Computed values

Compound; Space group; Case; Theory; Remark; Result
monoclinic HfO2; P21/c; La on Hf's site next to interstitial Li, charge +1, spin 1/2, about C1 symmetry, nucleus: O with 1 O at 2.13 Å and 4 Hf at 2.18 to 2.73 Å, with the most spin; r2SCAN on HSE06 geometries; -; "e²qQ/h for ¹⁷O -8.28 MHz; atomic spin population (Voronoi partitioning) 0.545 electrons"
monoclinic ZrO2; -; complex formed by Ga incorporated on the Zr sublattice and F incorporated on the O sublattice, charge -1, spin 1/2, on the O site with 3 Zr at a mean 2.09 Å, about C1 symmetry, nucleus: O with 3 Zr at 2.10 to 2.20 Å and 1 Ga at 2.27 Å, 2.27 Å from the atom with the most spin; r2SCAN on HSE06 geometries; "this charge is never the stable one; the sign means little, as η is near 1"; e²qQ/h for ¹⁷O 0.67 MHz
alpha-Al2O3; R-3c, No. 167; complex formed by an Al monovacancy and Hf incorporated on the Al sublattice, charge +2, spin 2, about C1 symmetry, nucleus: O with 4 Al at 1.89 to 2.04 Å, 5.11 Å from the atom with the most spin; r2SCAN on HSE06 geometries; the ground state is unsure; "e²qQ/h for ¹⁷O -2.18 MHz; atomic spin population (Voronoi partitioning) 0.237 electrons"